rev-vdW-DF2//r2SCAN+rVV10 gives the reaction MoOCl4 → MoOCl4* (with its Mo=O added across a bond of the surface's Si, which opens) on chlorine-functionalized SiO2(101) in the α-cristobalite phase with 4.9 Cl per nm² (simulation cell cross-section 1.63 nm²) (remark: not checked against measurements) a reaction energy from the separated reactants to the adsorbed products of 1.63 eV.
transition-state theory on rev-vdW-DF2//r2SCAN+rVV10 predicts that the reaction [C6H6N]* + Ru(cymene)(chd) → [C6H6N]Ru(cymene)* + chd (Ru(cymene)(chd) = (1,3-cyclohexadiene)(p-cymene)ruthenium) at a full inhibitor layer of aniline (bound by aniline → C6H6N* + ½ H2; 4.5 per nm²), less one molecule per cell, on bare TiN(100) (1.78 nm² cell, gas at 10 Pa) (remark: not checked against measurements; a spectator ligand has slipped on or left its metal; an unconfirmed saddle; its electronic state is in doubt; with estimated vibrations) has a log10 of net reaction events per site per second at 150 °C, disregarding competing reactions of -26.4, a log10 of net reaction events per site per second at 250 °C, disregarding competing reactions of -21.8 and a log10 of net reaction events per site per second at 350 °C, disregarding competing reactions of -18.7.
transition-state theory on HSE06-D3(BJ)//r2SCAN+rVV10 gives the reaction O-H* + Hf(NMe2)4 → O-Hf(NMe2)3* + HNMe2 (Hf(NMe2)4 = tetrakis(dimethylamido)hafnium) at a full inhibitor layer of FC6H4NH2 (bound by FC6H4NH2 + OH* → C6H5NF* + H2O; 3.3 per nm²), less one molecule per cell, on a-HfO2 slab with 6.7 surface OH per nm² (at a gas pressure of 10 Pa, in a 1.19 nm² simulation cell) (remark: not checked against measurements; one patch of a glass that a learned potential made; with estimated vibrations) an Arrhenius activation energy Ea with the adsorbed state as initial state, T = 250 °C of 0.65 eV, a log10[k(250 °C)/s⁻¹] for the adsorbed precursor state reacting of 2.9, a log10 of the back-reaction rate constant in s⁻¹ at 250 °C of 6.4 and a log10 of the reaction probability at 250 °C of -4.7.
transition-state theory on optB88-vdW//r2SCAN+rVV10 gives the reaction Hf(NMe2)4 → C8H23HfN4* + H* (by C-H scission; Hf(NMe2)4 = tetrakis(dimethylamido)hafnium) at a full inhibitor layer of phenylphosphonic acid (bound by PhPO3H2 → PC6H6O3* + ½ H2; 2.0 per nm²) on pristine W(110) (at a gas pressure of 10 Pa, in a 1.48 nm² simulation cell) (remark: not checked against measurements; an unconfirmed saddle; assumes that the H is carried off; other bonds change too; the true top may be higher; with estimated vibrations) a log10 of net reaction events per site per second at 150 °C, disregarding competing reactions of 4.1, a log10 of net reaction events per site per second at 250 °C, disregarding competing reactions of 3.7 and a log10 of net reaction events per site per second at 350 °C, disregarding competing reactions of 2.2.
transition-state theory on r2SCAN+rVV10 gives the reaction RuO4 → RuO3(Cl)* + O* (insertion of its Ru=O into the surface's bond to Cl, with what it took from the surface in brackets, in which further bonds part too) on Cu(100), with half a layer of Cl in fourfold hollows (c(2×2)) (1.01 nm² cell, gas at 10 Pa) (remark: this method missed its lab check on sticking probabilities; a higher saddle may lie on the way; other bonds change too; the saddle may be that of another motion) a log10 of the back-reaction rate constant in s⁻¹ at 250 °C of -0.8.
transition-state theory on rev-vdW-DF2//r2SCAN+rVV10 gives the reaction O-H* + Ru(EtCp)2 → O-Ru(EtCp)* + EtCpH (Ru(EtCp)2 = bis(ethylcyclopentadienyl)ruthenium) at a full inhibitor layer of butanethiol (bound by BuSH + OH* → C4H9S* + H2O; 5.8 per nm²) on hydroxylated (0001) face of hexagonal La2O3 at an areal OH density of 10.0 nm⁻² (at a gas pressure of 10 Pa, in a 1.20 nm² simulation cell) (remark: not checked against measurements; crowded by its periodic images; from a constrained structure, not a true saddle; the slab has a lower form; the surface has many forms, and lower ones may exist; with estimated vibrations) a log10[k(250 °C)/s⁻¹] for the adsorbed precursor state reacting of -108.9.
optB88-vdW//r2SCAN+rVV10 predicts that the reaction [C4H9S]* + HfCl4 → Cl* + [C4H9S]HfCl3 at a full inhibitor layer of butanethiol (bound by BuSH → C4H9S* + ½ H2; 5.0 per nm²) on (110) face of molybdenum with a half monolayer of atomic oxygen adsorbed in threefold hollow positions (2×1 periodicity) (simulation cell cross-section 1.82 nm²) (remark: not checked against measurements) has a reaction energy between isolated reactants and isolated products of 1.14 eV.
transition-state theory on rev-vdW-DF2//r2SCAN+rVV10 predicts that the reaction Ru(EtCp)2 → C14H17Ru* + H* (by C-H scission, with the H going to the surface's O; Ru(EtCp)2 = bis(ethylcyclopentadienyl)ruthenium) at a full inhibitor layer of aniline (bound by aniline → C6H6N* + ½ H2; 4.0 per nm²), less one molecule per cell, on Ru(0001) + (2×2)-O_hcp at θ = 1/4 (at a gas pressure of 10 Pa, in a 1.76 nm² simulation cell) (remark: not checked against measurements; an unconfirmed saddle; with estimated vibrations) has a log10[k(250 °C)/s⁻¹] for the adsorbed precursor state reacting of 4.0.